Computed values

Ag2Ga5Al5 [C2/m] / r²SCAN / ΔHf: 0.1 eV per atom
CsHg2Br [P2_1/m] / r2SCAN+rVV10 / ΔHf: -0.9 eV per atom
Ag2PbBiF8 [P-1] / r²SCAN / ΔHf: -2.0 eV per atom
FrAs4O6I [P6/mmm] / r2SCAN+rVV10 / ΔHf: -1.4 eV per atom
Ca3Ag2Al [P4/mmm] / r²SCAN / ΔHf: -0.2 eV per atom
HfTaIr2 [P4/mmm] / r²SCAN / ΔHf: -0.8 eV per atom
RaTiTeO6 [P-31c] / r²SCAN / ΔHf: -2.4 eV per atom
RbBa2Nb3O10 [P4/mmm] / r²SCAN / ΔHf: -3.0 eV per atom
MgNi5As3 [Cmcm] / r²SCAN / ΔHf: -0.3 eV per atom
NbVCr [Imma] / r²SCAN / ΔHf: 0.0 eV per atom
Ag5TeS6 [C2/m] / r²SCAN / ΔHf: 0.0 eV per atom
Ta3In [P4/mmm] / r²SCAN / ΔHf: 0.0 eV per atom
MgPd2In [P4/mmm] / r²SCAN / ΔHf: -0.7 eV per atom
ZnGa4Al15 [P4/mmm] / r²SCAN / ΔHf: 0.1 eV per atom
Cs2Fe2P3O8F7 [Aea2] / r2SCAN+U / ΔHf: -2.6 eV per atom
V4GaSnN2 [P-6m2] / r²SCAN / ΔHf: -0.8 eV per atom
MoPd4Au [Pmmm] / r²SCAN / ΔHf: -0.1 eV per atom
K2U3SnS8 [R3m] / r2SCAN+rVV10 / ΔHf: -1.5 eV per atom
Cs6NpO6 [R-3] / r2SCAN+U / ΔHf: -2.1 eV per atom
La2WO6 [Pbca] / r²SCAN / ΔHf: -3.3 eV per atom [experimental value: La2WO6 (phase not stated): formation enthalpy -2807 kJ/mol]
MnIr2Ga4 [R-3m] / r²SCAN / ΔHf: -0.5 eV per atom
C8H8CuN10O4 [P2_1/c] / r2SCAN+rVV10 / ΔHf: 0.0 eV per atom
HfRhP [Pnma] / r²SCAN / ΔHf: -1.3 eV per atom
NbI4 [Cmc2_1] / r2SCAN+rVV10 / ΔHf: -0.6 eV per atom [experimental value: formation enthalpy -260 kJ/mol]
LiCe3(PO4)4 [P1] / r2SCAN+U / ΔHf: -3.1 eV per atom
V6MoAl [Pm-3] / r²SCAN / ΔHf: -0.1 eV per atom
Sc2NiSn6 [Cmmm] / r²SCAN / ΔHf: -0.4 eV per atom
Sc4Ru5Ga [P4/mmm] / r²SCAN / ΔHf: -0.5 eV per atom
15R-BaMnO3 / r2SCAN+U / ΔHf: -2.5 eV per atom
Ag12Au3In [P4/mmm] / r²SCAN / ΔHf: -0.1 eV per atom
Sr2Mn2O5 [P4/mmm] / r2SCAN+U / ΔHf: -2.5 eV per atom
C11H6O4 [P-1] / r2SCAN+rVV10 / ΔHf: -0.3 eV per atom